At the r2SCAN+rVV10 level, C12H8N2O4Zn [Fdd2] shows an electrons per atom (filled shells, C 2p) of 2.6, a band centre from the valence band top (filled shells, C 2p) of -5.08 eV, an electrons per atom (filled shells, O 2p) of 4.7 and a band centre from the valence band top (filled shells, O 2p) of -2.79 eV.

At the r2SCAN+rVV10 level, TlH3S2 [P-1] shows an electrons per atom (filled shells, Tl 6s) of 1.9, a band centre from the valence band top (filled shells, Tl 6s) of -4.01 eV, an electrons per atom (filled shells, Tl 6p) of 0.9, an electrons per atom (filled shells, H 1s) of 0.6, a band centre from the valence band top (filled shells, H 1s) of -5.50 eV and an electrons per atom (filled shells, S 3p) of 4.5.

At the r2SCAN+rVV10 level, PaAgLi2Cl8 [P-1] shows an electrons per atom (filled shells, Ag 4d) of 9.9, a band centre from the valence band top (filled shells, Ag 4d) of -1.78 eV, an electrons per atom (filled shells, Pa 6d) of 2.5, an electrons per atom (filled shells, Pa 5f) of 1.6, a band centre from the valence band top (filled shells, Pa 5f) of -2.81 eV and an electrons per atom (filled shells, Cl 3p) of 5.4.

At the r2SCAN+rVV10 level, HgCu2GeTe3S [Cm] shows an electrons per atom (filled shells, Ge 4p) of 2.4, an electrons per atom (filled shells, Te 5s) of 1.8, a band centre from the Fermi level (filled shells, Te 5s) of -11.82 eV, an electrons per atom (filled shells, Te 5p) of 4.5, a band centre from the Fermi level (filled shells, Te 5p) of -3.30 eV and an electrons per atom (filled shells, S 3p) of 4.8.

At the DFT-r2SCAN level, FeVAs2 [Pmn21] shows an electrons per atom (filled shells, V 3d) of 4.0, a band centre from the Fermi level (filled shells, V 3d) of -2.06 eV, an electrons per atom (filled shells, Fe 3d) of 6.8, a band centre from the Fermi level (filled shells, Fe 3d) of -2.49 eV, an electrons per atom (filled shells, As 4s) of 1.6 and a band centre from the Fermi level (filled shells, As 4s) of -11.80 eV.

According to DFT-r2SCAN, Nb2AmCs2O7 [Cmcm] has an electrons per atom (filled shells, Nb 4d) of 2.6, a band centre from the Fermi level (filled shells, Nb 4d) of -6.22 eV, an electrons per atom (filled shells, O 2p) of 4.9 and a band centre from the Fermi level (filled shells, O 2p) of -5.01 eV.

At the r2SCAN+U+rVV10 level, W2K4OCl10 [I4/mmm] shows an electrons per atom (filled shells, K 3p) of 6.0, a band centre from the valence band top (filled shells, K 3p) of -12.91 eV, an electrons per atom (filled shells, W 5d) of 3.9, a band centre from the valence band top (filled shells, W 5d) of -3.53 eV, an electrons per atom (filled shells, O 2p) of 4.7 and a band centre from the valence band top (filled shells, O 2p) of -5.63 eV.

According to r2SCAN+rVV10, Cs4Re6Se13 [C2/c] has an electrons per atom (filled shells, Cs 5p) of 6.0, a band centre from the valence band top (filled shells, Cs 5p) of -8.89 eV, an electrons per atom (filled shells, Re 5d) of 5.6, a band centre from the valence band top (filled shells, Re 5d) of -3.40 eV, an electrons per atom (filled shells, Se 4p) of 4.5 and a band centre from the valence band top (filled shells, Se 4p) of -3.07 eV.